Calculations on LiSc$_4$AlSe$_8$ [F$\bar{4}$3m] with DFT (r2SCAN) yield an atomic volume of 24 Å^3/atom.
Calculations on BaPd$_2$Si$_2$ [I4/mmm] with DFT (r2SCAN) yield a volumetric mass density of 6.22 g/cm3, an energy relative to competing phases of 88 meV per atom, an E$_{coh}$ of 4.60 eV per atom and a density of states at the Fermi level of 0.48 per eV per atom.
With r2SCAN+U, we obtain for Fe$_7$Ti$_4$O$_{18}$ [P3] a rigidity modulus of 59 GPa and a tensile modulus of 159 GPa.
Calculations on CuO [P4/mbm] with r2SCAN+U yield an E$_f$ of -0.8 eV per atom. As measured, CuO (tenorite, C2/c) has a formation enthalpy of -157.3 kJ/mol (298 K).
Calculations on Ta2NiO4Se2 [C2/c] with r2SCAN+rVV10 yield an E$_f$ of -2.1 eV per atom.
Calculations on LaFeSiH [P4/nmm] with DFT-PBEsol yield an E$_f$ of -0.7 eV per atom.
With DFT (r2SCAN), we obtain for SiN$_2$ [Pa$\bar{3}$] a volumetric mass density of 4.26 g/cm3, an energy relative to competing phases of 375 meV per atom and an E$_{coh}$ of 5.37 eV per atom.
With DFT (r2SCAN), we obtain for Hg-1201 [P4/mmm] an E$_f$ of -1.8 eV per atom.
With r2SCAN+rVV10, we obtain for PNTe [P$\bar{1}$] a volumetric mass density of 4.65 g/cm3, an energy relative to competing phases of 98 meV per atom, an E$_{coh}$ of 3.76 eV per atom and a density of states at the Fermi level of 0.02 per eV per atom.
With r2SCAN+U+rVV10, we obtain for Fe2O3·5H2O [C2] a volumetric mass density of 2.35 g/cm3 and an energy relative to competing phases of 84 meV per atom.
Calculations on Cu3VS3 [P2] with r2SCAN+rVV10 yield an E$_f$ of -0.6 eV per atom.
With DFT (r2SCAN), we obtain for CaY$_3$Co$_4$C$_4$ [P$\bar{4}$2m] a rigidity modulus of 65 GPa and a tensile modulus of 166 GPa.